HSE06 ΔSCF run on a-Al2O3/a-InGaZnO4 stack, added S atom (bonded to 3 Al at 2.16 to 2.29 Å; 5.3 Å into the amorphous Al2O3 from the interface) at an O vacancy with added S (charge 0; 5.3 Å into the amorphous Al2O3 from the interface) in a stack (remark: atoms' shifts narrowly missed their lab check; one small model of the interface) finished: core-level S 2p3/2 binding energy (on a scale that puts the mean O 1s line of the amorphous Al2O3 at 531 eV, calibrated to one measured line of each element) = 161.42 eV
r2SCAN ΔSCF on r2SCAN+rVV10 geometries run on bare α-Al2O3(1-102), S atom (in SH; bonded to H, and to Al of the surface; accepting an H bond from O) of reacted H2S (split into SH (on Al) and H (on O)), coverage 0.82 per nm² (remark: its lab check passed, but had no case like this; other products may be lower) finished: core-level S 2p3/2 binding energy (from the vacuum level of the adsorbate-free surface, calibrated to one measured line) = 167.04 eV
PBEsol ΔSCF on r2SCAN+rVV10 geometries run on zinc-blende ZnS(110), with one H2S for each top Zn, a third of them split into SH and H, surface S atom (bonded to 2 H; accepting an H bond from S, donating an H bond to S; 2.2 Å above the adsorbate-free surface's top heavy atom) beside reacted HBr (split into Br (on Zn) and H (on S)), coverage 0.82 per nm² (remark: its lab check passed, but had no case like this; the surface is metastable, as it has a lower form; other products may be lower) finished: core-level S 2p3/2 binding energy (from the vacuum level of the adsorbate-free surface, calibrated to one measured line) = 168.19 eV, core-level S 2p3/2 binding-energy shift (relative to the substrate's own line) = 1.71 eV
r2SCAN ΔSCF on r2SCAN+rVV10 geometries run on clean Cu(111), S atom (bonded to H and C, and to Cu of the surface) of intact adsorbed HexSH, coverage 0.67 per nm² (remark: its lab check passed, but had no case like this) finished: core-level S 2p3/2 binding energy (from the Fermi level, calibrated to one measured line) = 163.61 eV
r2SCAN ΔSCF on r2SCAN+rVV10 geometries run on bare Pt(111), S atom (bonded to H and C, and to Pt of the surface) of intact adsorbed EtSH, coverage 0.94 per nm² (remark: its lab check passed, but had no case like this) finished: core-level S 2p3/2 binding energy (from the Fermi level, calibrated to one measured line) = 163.48 eV
HSE06 ΔSCF on r2SCAN+rVV10 geometries run on amorphous HfO2 with 6.7 OH groups/nm², S atom (bonded to O and 2 Cl) of intact adsorbed SOCl2, coverage 0.84 per nm² (remark: its lab check passed, but had no case like this; one small patch, and a learned potential made the glass; at best metastable, as a reacted form is lower; less sure, as electrons probably drifted into a level that the hole pulls down) finished: core-level S 2p3/2 binding energy (from the vacuum level of the adsorbate-free surface, calibrated to one measured line) = 172.82 eV
PBEsol ΔSCF on r2SCAN+rVV10 geometries run on hydroxylated (0001) surface of wurtzite ZnO with 5.6 bridging OH groups per nm², S atom (bonded to 2 H, and to Zn of the surface) of intact adsorbed H2S, coverage 0.92 per nm² (remark: its lab check passed, but had no case like this; the slab has an unscreened polarization field; the slab's own field lowers the top's lines by roughly 0.2 eV against the substrate's; at best metastable, as a reacted form is lower; a bond of the surface opens) finished: core-level S 2p3/2 binding energy (from the vacuum level of the adsorbate-free surface, calibrated to one measured line) = 167.72 eV
PBEsol ΔSCF on r2SCAN+rVV10 geometries run on surface-hydroxylated anatase TiO2(001) (4.7 OH_t/nm²), S atom (bonded to H and C, and to Ti of the surface) of intact adsorbed HexSH, coverage 0.78 per nm² (remark: its lab check passed, but had no case like this; the real surface's full reconstruction is left out) finished: core-level S 2p3/2 binding energy (from the vacuum level of the adsorbate-free surface, calibrated to one measured line) = 168.92 eV
r2SCAN ΔSCF on r2SCAN+rVV10 geometries run on hydroxylated (-111) surface of monoclinic ZrO2 with 4.5 bridging OH groups per nm², S atom (bonded to 3 O and C) of intact adsorbed MeSO3H, coverage 0.75 per nm² (remark: its lab check passed, but had no case like this; at best metastable, as a reacted form is lower; a bond of the surface opens) finished: core-level S 2p3/2 binding energy (from the vacuum level of the adsorbate-free surface, calibrated to one measured line) = 173.56 eV
r2SCAN ΔSCF on r2SCAN+rVV10 geometries run on low-cristobalite SiO2 (101) facet carrying trimethylsilyloxy groups at 2.4/nm² and OH at 2.4/nm², S atom (in O2S; bonded to 2 O, and to C of the surface) of reacted SO2 (turned into CH3O2S (with CH3 from the slab, on Si)), coverage 0.61 per nm² (remark: its lab check passed, but had no case like this; one of several forms of this termination; other products may be lower) finished: core-level S 2p3/2 binding energy (from the vacuum level of the adsorbate-free surface, calibrated to one measured line) = 171.44 eV